First-principles data

Task: estimate the DFT (PBEsol) result for a neutral Mg vacancy (site 1 of 3) in Mg5ZnO6 in C2/m (24-atom cell, from the pure elements).
Answer: formation enthalpy 8.26 eV

Task: estimate the DFT-LDA result for the v_Hg× defect in HgPbS₂ in R3m, no. 160 (28-atom cell, from the pure elements) (remark: doubtful: it includes the strain energy of another functional's geometry).
Answer: formation enthalpy 2.45 eV

Task: estimate the DFT (r2SCAN) result for the v_Bi× defect in pyrite-type platinum dibismuthide (24-atom cell, Bi-rich) (remark: doubtful: it includes the strain energy of another functional's geometry).
Answer: formation enthalpy 1.92 eV

Q: What does r2SCAN+D3(BJ) give for the v_S× defect (site 3 of 7) in ordered SnS₁.₇₅Se₀.₂₅ in P1, no. 1 (24-atom cell, from the pure elements)?
A: The formation enthalpy is 2.07 eV.